| formula | case | functional | remark | result |
|---|---|---|---|---|
| an extra Sn atom in amorphous Ru50Ta50 | relaxed from the largest voids, mean over sites | PBEsol on r²SCAN geometries | the same calculation in r2SCAN missed its lab check; a learned potential made the glass; other atoms move most in some hops; some hops end in hardly any well; single hops understate the barrier to diffusion | barrier of the easiest single hop 1.68 eV |
| interstitial Ir in amorphous Ta50Si20N30 | relaxed from the largest voids, mean over sites | RPBE on r²SCAN geometries | the same calculation in r2SCAN missed its lab check; a learned potential made the glass; the glass settled further at some sites; single hops understate the barrier to diffusion | barrier of the easiest single hop 1.39 eV; solution energy at the easiest hop's saddle (against bulk Ir) 0.90 eV |
| interstitial W in amorphous Pd80Si20 | relaxed from the largest voids, mean over sites | PBEsol on r²SCAN geometries | the same calculation in r2SCAN missed its lab check; a learned potential made the glass; single hops understate the barrier to diffusion | barrier of the easiest single hop 1.07 eV |
| interstitial Ag in amorphous Ta4N5 | relaxed from the largest voids, mean over sites | RPBE on r²SCAN geometries | the same calculation in r2SCAN missed its lab check; a learned potential made the glass; the glass settled further at some sites; some hops end in hardly any well; single hops understate the barrier to diffusion | barrier of the easiest single hop 2.04 eV; solution energy at the easiest hop's saddle (against bulk Ag) 3.48 eV |
| interstitial Ag in amorphous Ti42C17N41 | relaxed from the largest voids, mean over sites | DFT-r2SCAN | this method missed its lab check; a learned potential made the glass; the glass settled further at some sites; single hops understate the barrier to diffusion | barrier of the easiest single hop 1.14 eV; solution energy at the easiest hop's saddle (against bulk Ag) 2.61 eV |
| interstitial Al in amorphous Ru70Ta30 | relaxed from the largest voids, mean over sites | PBEsol on r²SCAN geometries | the same calculation in r2SCAN missed its lab check; a learned potential made the glass; single hops understate the barrier to diffusion | barrier of the easiest single hop 1.35 eV |
| an extra Cu atom in amorphous Ru37Ta37N26 | relaxed from the largest voids, mean over sites | PBEsol on r²SCAN geometries | the same calculation in r2SCAN missed its lab check; a learned potential made the glass; single hops understate the barrier to diffusion | barrier of the easiest single hop 1.10 eV; solution energy at the easiest hop's saddle (against bulk Cu) 2.12 eV |
| interstitial Cu in amorphous TiN | relaxed from the largest voids, mean over sites | RPBE on r²SCAN geometries | the same calculation in r2SCAN missed its lab check; a learned potential made the glass; the glass settled further at some sites; single hops understate the barrier to diffusion | barrier of the easiest single hop 1.07 eV; solution energy at the easiest hop's saddle (against bulk Cu) 2.44 eV |
| interstitial Ti in amorphous Ti35Al15N50 | relaxed from the largest voids, mean over sites | PBEsol on r²SCAN geometries | the same calculation in r2SCAN missed its lab check; a learned potential made the glass; the glass settled further at some sites; some hops end in hardly any well; some hops don't start from their lowest state; single hops understate the barrier to diffusion | barrier of the easiest single hop 1.99 eV; solution energy at the easiest hop's saddle (against bulk Ti) 0.35 eV |
| an extra Mo atom in amorphous Ru46W28N26 | relaxed from the largest voids, mean over sites | DFT-r2SCAN | this method missed its lab check; a learned potential made the glass; other atoms move most in some hops; some hops don't start from their lowest state; single hops understate the barrier to diffusion | barrier of the easiest single hop 1.19 eV; solution energy at the easiest hop's saddle (against bulk Mo) 1.46 eV |
| interstitial Al in amorphous W39Si23N38 | relaxed from the largest voids, mean over sites | DFT-r2SCAN | this method missed its lab check; a learned potential made the glass; the glass settled further at some sites; single hops understate the barrier to diffusion | barrier of the easiest single hop 1.31 eV; solution energy at the easiest hop's saddle (against bulk Al) 0.46 eV |
| an extra Mo atom in amorphous Ta75Si25 | relaxed from the largest voids, mean over sites | PBEsol on r²SCAN geometries | the same calculation in r2SCAN missed its lab check; a learned potential made the glass; single hops understate the barrier to diffusion | barrier of the easiest single hop 1.26 eV; solution energy at the easiest hop's saddle (against bulk Mo) 2.37 eV |
| interstitial Mo in amorphous Ti42C17N41 | relaxed from the largest voids, mean over sites | RPBE on r²SCAN geometries | the same calculation in r2SCAN missed its lab check; a learned potential made the glass; single hops understate the barrier to diffusion | barrier of the easiest single hop 1.13 eV; solution energy at the easiest hop's saddle (against bulk Mo) 1.97 eV |
| interstitial Ir in amorphous Ru50Zr50 | relaxed from the largest voids, mean over sites | DFT-r2SCAN | this method missed its lab check; a learned potential made the glass; single hops understate the barrier to diffusion | barrier of the easiest single hop 1.12 eV |
| interstitial Ru in amorphous Ru50Zr50 | relaxed from the largest voids, mean over sites | RPBE on r²SCAN geometries | the same calculation in r2SCAN missed its lab check; a learned potential made the glass; single hops understate the barrier to diffusion | barrier of the easiest single hop 1.07 eV |
| an extra Nb atom in amorphous WN | relaxed from the largest voids, mean over sites | DFT-r2SCAN | this method missed its lab check; a learned potential made the glass; single hops understate the barrier to diffusion | barrier of the easiest single hop 1.40 eV; solution energy at the easiest hop's saddle (against bulk Nb) 0.48 eV |
| interstitial B in amorphous Ta2N | relaxed from the largest voids, mean over sites | DFT-r2SCAN | this method missed its lab check; a learned potential made the glass; some hops end in hardly any well; the glass settled further at some sites; single hops understate the barrier to diffusion | barrier of the easiest single hop 1.26 eV; solution energy at the easiest hop's saddle (against bulk B) 0.72 eV |
| interstitial Ag in amorphous Ti37Al27C36 | relaxed from the largest voids, mean over sites | RPBE on r²SCAN geometries | the same calculation in r2SCAN missed its lab check; a learned potential made the glass; the glass settled further at some sites; single hops understate the barrier to diffusion | barrier of the easiest single hop 0.77 eV; solution energy at the easiest hop's saddle (against bulk Ag) 1.58 eV |
| interstitial Ru in amorphous Ru70Ta30 | relaxed from the largest voids, mean over sites | PBEsol on r²SCAN geometries | the same calculation in r2SCAN missed its lab check; a learned potential made the glass; other atoms move most in some hops; single hops understate the barrier to diffusion | barrier of the easiest single hop 1.84 eV |
| an extra Si atom in amorphous Ti38B25N37 | relaxed from the largest voids, mean over sites | RPBE on r²SCAN geometries | the same calculation in r2SCAN missed its lab check; a learned potential made the glass; some hops don't start from their lowest state; single hops understate the barrier to diffusion | barrier of the easiest single hop 1.62 eV; solution energy at the easiest hop's saddle (against bulk Si) 2.60 eV |
| interstitial Ir in amorphous Ta4N5 | relaxed from the largest voids, mean over sites | RPBE on r²SCAN geometries | the same calculation in r2SCAN missed its lab check; a learned potential made the glass; the glass settled further at some sites; single hops understate the barrier to diffusion | barrier of the easiest single hop 1.29 eV; solution energy at the easiest hop's saddle (against bulk Ir) 2.30 eV |
| an extra Au atom in amorphous Ti42Si8N50 | relaxed from the largest voids, mean over sites | RPBE on r²SCAN geometries | the same calculation in r2SCAN missed its lab check; a learned potential made the glass; the glass settled further at some sites; single hops understate the barrier to diffusion | barrier of the easiest single hop 1.77 eV; solution energy at the easiest hop's saddle (against bulk Au) 2.51 eV |
| interstitial Ge in amorphous Ti42C17N41 | relaxed from the largest voids, mean over sites | RPBE on r²SCAN geometries | the same calculation in r2SCAN missed its lab check; a learned potential made the glass; single hops understate the barrier to diffusion | barrier of the easiest single hop 0.97 eV; solution energy at the easiest hop's saddle (against bulk Ge) 2.46 eV |
| interstitial Al in amorphous Ru50Ta50 | relaxed from the largest voids, mean over sites | PBEsol on r²SCAN geometries | the same calculation in r2SCAN missed its lab check; a learned potential made the glass; single hops understate the barrier to diffusion | barrier of the easiest single hop 1.33 eV |